Simulation summary

When PbSe [Pm-3m] is calculated with LDA, the heat of formation is -0.3 eV per atom. In the lab, PbSe (Fm-3m) shows a formation enthalpy of -24.6 kcal/mol (298 K). When WCrO6 [Pm] is calculated with PBE (remark: doubtful: it includes the strain energy of another functional's geometry), the heat of formation is -1.8 eV per atom. When Au5K [P6/mmm] is calculated with MACE-MPA-0 (machine-learned potential), the heat of formation is -0.2 eV per atom. When TiZrHf2S8 [P2/m] is calculated with PBE (remark: doubtful: it includes the strain energy of another functional's geometry), the heat of formation is -1.5 eV per atom. When InAuO [Cmme] is calculated with PBEsol, the heat of formation is -0.3 eV per atom. We ran SevenNet-0 (machine-learned potential) on anti-CdI2-type Ag2F and found that its heat of formation is -0.7 eV per atom. In experiments on Ag2F (P-3m1), the formation enthalpy is -211 kJ/mol (298.15 K). We ran r2SCAN on YSc2N3 [Immm] (remark: doubtful: it includes the strain energy of another functional's geometry) and found that its heat of formation is -2.1 eV per atom. When SiC [P3m1] is calculated with PBE, the heat of formation is 0.5 eV per atom. Measurements on SiC (β, cubic, F-43m) find a formation enthalpy of -65 kJ/mol (298 K). When Cr2Y2O3S3 [P-4m2] is calculated with LDA (remark: doubtful: it includes the strain energy of another functional's geometry), the heat of formation is -2.0 eV per atom. When Cd2SeS [P6_3mc] is calculated with SevenNet-0 (machine-learned potential), the heat of formation is -0.6 eV per atom. When Hg2Mg2TeSe3 [R3m] is calculated with PBEsol, the heat of formation is -0.6 eV per atom. When PbAl2B2O7 [R32] is calculated with r2SCAN, the heat of formation is -2.7 eV per atom. We ran PW91 on GeSi3O8 [Imm2] (remark: doubtful: it includes the strain energy of another functional's geometry) and found that its heat of formation is -2.4 eV per atom. When Mg3SeTe2 [P-3m1] is calculated with MACE-MPA-0 (machine-learned potential), the heat of formation is -0.9 eV per atom. We ran PBEsol on PbSn2Si [P2_1/m] and found that its heat of formation is 0.2 eV per atom. When FeSrNSe2 [P4/mmm] is calculated with r2SCAN (remark: doubtful: it includes the strain energy of another functional's geometry), the heat of formation is -0.6 eV per atom.